Computed values

| Compound | Space group | Functional | Result |
|---|---|---|---|
| GaNbF6 | P312 | r²SCAN | n(F 2p) per atom summed over filled states 5.5; occupied F 2p band centre relative to the VBM -3.77 eV |
| Fe2Rh3Zn | P4/mmm, no. 123 | r²SCAN | Fe magnetic moment 3.46 μB |
| BaPt4Bi12 | Im-3, no. 204 | r²SCAN+rVV10 | average Bader volume per Ba atom 28.5 Å³; average Bader volume per Pt atom 24.8 Å³; average Bader volume per Bi atom 30.4 Å³ |
| ThCr2Si2-type YIr2Si2 | - | r²SCAN | n(Y 4d) per atom summed over filled states 2.1; centre of gravity of the occupied Y 4d states with respect to the Fermi energy -3.24 eV; n(Ir 5d) per atom summed over filled states 8.1; centre of gravity of the occupied Ir 5d states with respect to the Fermi energy -3.87 eV; n(Si 3p) per atom summed over filled states 2.9; centre of gravity of the occupied Si 3p states with respect to the Fermi energy -4.70 eV |
| Sr2NiUO6 | P21/c, no. 14 | r²SCAN+U | average Bader volume per Sr atom 16.3 Å³; average Bader volume per Ni atom 8.9 Å³; average Bader volume per U atom 13.7 Å³; average Bader volume per O atom 13.5 Å³ |
| HfTiCo2Ir2Al2 | P-4m2 | r²SCAN | calculated band-gap energy 0.00 eV |
| Au4Sn5Bi | Immm, no. 71 | r²SCAN | V/N 26.1 A^3/atom |
| SbP2O6F2 | P-3, no. 147 | r²SCAN+rVV10 | DOS effective mass md* of the conduction band 4.7 m0; effective density of states at the conduction band edge at 300 K 2.5e+20 cm^-3; energy of the next same-spin conduction band above the lowest conduction band 3.85 eV; hole mass 18 m0; m*_DOS,h 23 m0; valence band effective density of states Nv at 300 K 2.8e+21 cm^-3 |
| Fe4ZnC | C2/c, no. 15 | r²SCAN | plasma frequency 3.11 eV; √⟨v_F²⟩ 2.57 ×10⁵ m/s; figure of merit ρ0λ 15.9 ×10⁻¹⁶ Ω m²; lowest Drude plasma frequency 3.08 eV; max. plasma freq. 3.18 eV; product of resistivity and electron mean free path along the most favourable axis 14.8 ×10⁻¹⁶ Ω m² |
| Ni4Cu | I4/m, no. 87 | r²SCAN | CIELAB lightness 86; CIELAB a* 0.00; colour coordinate b* 3; CIELAB chroma 3 |
| Ag7Zn2InSb2 | Cmmm, no. 65 | r²SCAN | Re(ε) at 633 nm -9.6; imaginary part of the relative permittivity at 633 nm 21 |
| Rb2ThI5Cl | I4mm, no. 107 | r²SCAN+rVV10 | average Bader volume per Rb atom 34.0 Å³; average Bader volume per Th atom 21.9 Å³; average Bader volume per I atom 53.7 Å³; average Bader volume per Cl atom 39.3 Å³ |